Computed values

When a molybdenum interstitial in wurtzite GaN (charge +1, spin 1/2, about C3v symmetry, nucleus: Ga with 4 N at 1.93 to 1.96 Å, 3.85 Å from the atom with the most spin, mean of 3 alike) is calculated with r2SCAN on HSE06 geometries, the e²qQ/h for ⁶⁹Ga is 6.63 MHz and the local spin population from Voronoi analysis is 0.002 electrons.